First-principles data

## AcGaO3 [R-3c], no spin
r2SCAN results
volume: 12 A^3/atom